Computed values

Q: What does RPA@r2SCAN give for HfAuF6 in R-3?
A: The E_f is -2.6 eV/atom.